Calculations on B2 MgAg in Pm-3m with RPBE + Boltzmann transport (remark: the same calculation in r2SCAN missed its lab check) yield an electron mean free path λ at 295 K, from the ρλ product and the phonon-limited resistivity of 24.1 nm and a current-weighted electron mean free path at 295 K of 25.1 nm.